DFT results

O-site N dopant in amorphous InGaZnO (In/Ga/Zn = 3/1/1), O site with Zn–O = 2.07 Å and In–O = 2.12, 2.16, 2.22 Å before defect formation by DFT-r2SCAN (remark: a learned potential made the glass; not checked against measurements, and a related check on crystals missed; one site in one model) → reaction energy for filling the oxygen vacancy with ½N<sub>2</sub> (charge state 0 → -1, Fermi level at the CBM, negative if favorable) 0.27 eV, reaction energy for filling the oxygen vacancy with ½N<sub>2</sub> (charge state +2 → -1, Fermi level at the CBM, negative if favorable) 0.56 eV
bare (111) face of copper, (cyclopentadienyl)tris(dimethylamido)hafnium adsorbed on a full inhibitor layer of pivalic acid (bound by tBuCOOH → C5H9O2* + ½ H2; 3.4 per nm²), 1.48 nm² of surface per supercell by transition-state theory on optB88-vdW//r2SCAN+rVV10 (remark: not checked against measurements; with estimated vibrations) → log10 k<sub>des</sub> (k<sub>des</sub> in s⁻¹) for desorption of the intact molecule at 150 °C 10.4, log10 k<sub>des</sub> (k<sub>des</sub> in s⁻¹) for desorption of the intact molecule at 250 °C 12.1
gaseous SOCl, name: chlorooxosulfur by CCSD(T)//ωB97X-D3(BJ) (remark: not checked against measurements; a ground state's spin is unsure) → vertical detachment energy of the anion 4.17 eV
wurtzite Al<sub>0.67</sub>Sc<sub>0.33</sub>N(0001) capacitor with short-circuited Pt(111) electrodes, 8 cation planes thick, ordered alloy with zigzag chains of the rarer cation, fcc Pt strained to fit the film, abrupt single-domain model, with 2/3 N added for each outermost cation at its top interface, polarized away from the top interface, at the interface that the polarization points toward by r2SCAN+rVV10 (remark: not checked against measurements; an electrode reconstructed) → interfacial Al–Pt contact density (Al in the film, Pt in the electrode) 7.2 per nm², d<sub>min</sub>(Al_film–Pt_electrode) 2.53 angstrom, average Al(film)–Pt(electrode) contact distance 2.53 angstrom, interfacial Sc–Pt contact density (Sc in the film, Pt in the electrode) 14.5 per nm², d<sub>min</sub>(Sc_film–Pt_electrode) 2.69 angstrom, average Sc(film)–Pt(electrode) contact distance 3.14 angstrom
decomposition of SiHCl<sub>3</sub>* to SiHCl<sub>2</sub>* and Cl* on the Sc/Si-terminated (010) surface of ScSi indexed with c < a < b by RPBE//rev-vdW-DF2 (remark: it probably has a faster way to split; an earlier saddle may be higher; a reactant or product has no intact minimum) → transition-state energy referenced to the vapour-phase reactant -2.16 eV
Au (gold) (space group Fm-3m, #225), Ga substituting for Au at the unstable stacking fault for 1/6[11-2] slip on (111) by RPBE on r2SCAN geometries (remark: not checked against measurements) → ΔE<sub>seg</sub> (site adjacent to the fault plane, nearest position, negative = segregation favored) -0.038 eV
Si0.5Ge0.5(100)-(2×1), with one F on each dimer atom, etch step (*Ge)2GeF2 + HF(g) → (*Ge)GeF3 + *GeH (HF breaking the Ge-Ge back bond; once the site has reacted with 1 F2), 1.22 nm² cell by transition-state theory on RPBE//r2SCAN+rVV10 (remark: r2SCAN+rVV10 missed its lab check on barriers; one random arrangement of the alloy) → common logarithm of the reaction frequency per free site in s⁻¹ at 25 °C, gas supplied at 1 Torr -22.8, common logarithm of the reaction frequency per free site in s⁻¹ at 250 °C, gas supplied at 1 Torr -11.7, common logarithm of the reaction frequency per free site in s⁻¹ at 600 °C, gas supplied at 1 Torr -5.8
adsorbate-free Rh (111) facet, Cl atom (in Cl2Si; bonded to Si) of reacted SiH2Cl2 (split into Cl2Si (on Rh) and 2 × H (on Rh)), coverage 1.01 × 10¹⁴ cm⁻² by PBEsol ΔSCF on r2SCAN+rVV10 geometries (remark: its lab check passed, but had no case like this; other products may be lower) → Cl 2p3/2 binding energy (referenced to the Fermi level, calibrated to one measured line) 198.91 eV
gas-phase ion-pair formation e⁻ + SeH(vinyl) → Se(vinyl)⁺ (rearranged) + H⁻ + e⁻ by B2GP-PLYP-D3(BJ)//ωB97X-D3(BJ) (remark: not checked against measurements; a ground state's spin is unsure) → thermodynamic threshold energy at 0 K 10.96 eV
aqueous cleavage of the Sn-O bond of Sn(OH)3-OZn(OH)(H2O)2 (a cluster model of an oxide of In, Ga, Zn or Sn, such as IGZO or ITO) by oxalic acid, 3 further explicit waters, etchant at 1 mol/L by LC-ωPBE-D3(BJ)/SMD//B3LYP-D4 (remark: this method missed its lab check; includes the metal's uptake of water; the metal may hold too few waters; forms with a further bridge, which can be much lower, were left out) → G(reactant complex) − G(separated reactants) at 25 °C -64.5 kJ/mol, ΔG of the product complex vs. separated reactants (25 °C) -134.7 kJ/mol
TlCu<sub>6</sub>S<sub>4</sub> (space group I4/mmm, #139), relaxed using the r2SCAN functional by DFT-r2SCAN → specific Sharvin conductance, (001) plane 0.0978 ×10¹⁵ S/m², specific Sharvin conductance, (100) plane 0.264 ×10¹⁵ S/m², specific Sharvin conductance, (110) plane 0.234 ×10¹⁵ S/m², specific Sharvin conductance, (101) plane 0.261 ×10¹⁵ S/m², specific Sharvin conductance, (111) plane 0.233 ×10¹⁵ S/m²
unsupported 6-cation-layer (001) slab cleaved from ferroelectric o-HfO<sub>2</sub> (Pca21), 4 adsorbed H<sub>2</sub>O per face in a 26 Å² cell, negative face given 1 H⁺ taken from the positive face, polar direction c by HSE06 on r2SCAN+rVV10 geometries (remark: not checked against measurements; some molecules are loosely bound and turn easily; sensitive to the arrangement of H; the k-mesh can miss a band edge) → EA (bulk band edge, positive polar face) 1.26 eV, χ (bulk CBM, P⁻ surface) 1.20 eV
amorphous SiO2 with 4.1 OH per nm², reaction O-H* + MoO2Cl2 → O-MoO2Cl* + HCl at a full inhibitor layer of aniline (bound by aniline + OH* → C6H6N* + H2O; 3.4 per nm²), 1.45 nm² cell by HSE06-D3(BJ)//r2SCAN+rVV10 (remark: not checked against measurements; one patch of a glass that a learned potential made; the slab has a lower form) → ΔE‡ relative to the separated reactants 1.12 eV, activation barrier from the adsorbed state 1.82 eV, energy change of reaction from isolated reactants to adsorbed products -0.20 eV, net reaction energy with reactants and products at infinite separation 0.17 eV
amorphous oxide of In and Ga in the atomic ratio 1:1, O atom (bonded to 2 In and 1 Ga; 2.63 Å from the defect) at an O vacancy (charge 0; the missing O was bonded to 1 In and 2 Ga; nearest metals Ga at 1.6 Å, In at 2.2 Å, Ga at 3.1 Å, Ga at 3.7 Å and In at 3.8 Å) by DFT-r2SCAN (remark: such values missed their lab check; a learned potential made the glass; the sign means little, as η is near 1) → ¹⁷O quadrupolar coupling constant C_Q 4.59 MHz, EFG tensor asymmetry 0.98
bare (10-10) face of ruthenium, reaction aniline → NHPh* + H* (by N-H scission), 0.92 nm² of surface per supercell by optB88-vdW//r2SCAN+rVV10 (remark: not checked against measurements; its electronic state is in doubt; r2SCAN+rVV10's magnetism here may be an artefact) → energy change from isolated reactants to adsorbed products, surface annealed -3.17 eV
NiSi (nickel monosilicide) (space group Pnma, #62), free-standing (010) slab, 1.34 nm thick,, number of atomic layers N = 8 by DFT-r2SCAN (remark: not checked against measurements) → excess energy with respect to bulk at 0 K 0.224 eV/atom, effective surface energy γ<sub>eff</sub> at 0 K (excess energy per nominal area) 2.02 J/m2
amorphous In-Ga-Zn oxide (In:Ga:Zn = 2:1:3), O atom (bonded to 2 In and 1 Zn; to 2 In and 2 Zn without the defect; 3.67 Å from the defect) at interstitial H (charge -1; as H on metal; nearest metals Zn at 1.6 Å, Zn at 1.7 Å, In at 2.9 Å, In at 3.1 Å and Zn at 3.3 Å) by LAK on r2SCAN geometries (remark: such values missed their lab check; a learned potential made the glass; usually not the lowest form at this charge) → ¹⁷O quadrupolar coupling constant C_Q -3.07 MHz
a-InGaZnO (In:Ga:Zn = 5:1:6), O atom (bonded to 2 In and 1 Zn; to 2 In and 2 Zn without the defect; 2.94 Å from the defect) at interstitial H (charge -1; as H on metal; nearest metals Zn at 1.6 Å, Zn at 1.7 Å, In at 2.7 Å, In at 3.4 Å and Ga at 3.6 Å) by DFT-r2SCAN (remark: such values missed their lab check; a learned potential made the glass; usually not the lowest form at this charge; includes a lasting rearrangement of the glass) → ¹⁷O quadrupolar coupling constant C_Q 4.51 MHz, EFG tensor asymmetry 0.71
InSb (indium monoantimonide) (space group F-43m, #216), stretched along [110], otherwise unconstrained by DFT-r2SCAN → transverse strain perpendicular to the loading direction and to [001] at 1% tensile strain -0.1 %, transverse strain perpendicular to the loading direction and to [001] at 2.5% tensile strain 0.0 %, transverse strain perpendicular to the loading direction and to [001] at 5% tensile strain -0.1 %, transverse strain perpendicular to the loading direction and to [001] at 7.5% tensile strain 0.0 %, transverse strain perpendicular to the loading direction and to [001] at 10% tensile strain 0.0 %, transverse strain perpendicular to the loading direction and to [001] at 12.5% tensile strain 0.1 %
a-InGaZnO (In:Ga:Zn = 1:1:2), In atom (bonded to 6 O; 3.71 Å from the defect) at interstitial H (charge -1; as H on metal; nearest metals Zn at 1.7 Å, Zn at 1.9 Å, In at 2.2 Å, Zn at 2.7 Å and Ga at 3.5 Å) by DFT-r2SCAN (remark: not checked against measurements; a learned potential made the glass; usually not the lowest form at this charge; without the cell's charged background, about 0.2 eV higher per unit of positive charge; with the core hole its sign may differ) → In 1s BE shift (initial state only) vs. mean In BE of the defect-free film -0.45 eV, initial-state contribution to the In 1s binding energy shift, referenced to the same atom with no defect present -0.20 eV
formation of the SOBr⁺/Br⁻ ion pair in electron collisions with free SOBr<sub>2</sub> molecules by PBE0-D3(BJ)//ωB97X-D3(BJ) (remark: not checked against measurements) → thermodynamic threshold energy at 0 K 7.88 eV
dissociation of Al(N(CH<sub>3</sub>)<sub>2</sub>)3Cl* into Al(N(CH<sub>3</sub>)<sub>2</sub>)3* and Cl* on Al/Co-terminated CoAl(110) by r2SCAN+rVV10//rev-vdW-DF2 (remark: this method puts whole depositions too far uphill; the slab's lower magnetic state isn't used) → reaction energy at infinite separation of the adsorbed species -0.40 eV
two-atom system of uncharged Li and Xe in free space, energies in the center-of-mass system, collision at zero impact parameter, lowest state found by scalar-relativistic PBE0 (remark: not checked against measurements) → distance of closest approach r<sub>0</sub> at E = 1 eV 2.147 angstrom, distance of closest approach r<sub>0</sub> at E = 3 eV 1.824 angstrom, distance of closest approach r<sub>0</sub> at E = 10 eV 1.472 angstrom, distance of closest approach r<sub>0</sub> at E = 30 eV 1.135 angstrom, distance of closest approach r<sub>0</sub> at E = 100 eV 0.794 angstrom, distance of closest approach r<sub>0</sub> at E = 300 eV 0.555 angstrom
cubic diamond (carbon), substitutional Re (Re<sub>C</sub>), charge state -1, free-carrier scattering neglected, defect concentration 1 × 10²⁰ cm⁻³ by r2SCAN + T-matrix and Boltzmann transport (remark: this method missed its lab check on dopants that give free carriers) → phonon thermal conductivity degradation (T = 300 K) 82 %, additional thermal resistivity at 300 K 1.9 m K/kW